DFT results

According to r2SCAN meta-GGA, a Br(Se) center in a sheet of Pd2Te2SeS (1 out of 4) has a D(E) averaged from about 0.4 eV below to about 0.4 eV above E_F of 0.426 states/eV per atom.
At the r2SCAN meta-GGA level, a (001)-oriented surface of CaInF6 [No. 225] (slab thickness = 17.2 Å) shows a nearest-neighbor distance averaged over all atoms of 2.088 angstrom, a vertical distance between the film's topmost and bottommost nuclei of 17.16 angstrom and a min. internuclear distance of 2.055 angstrom.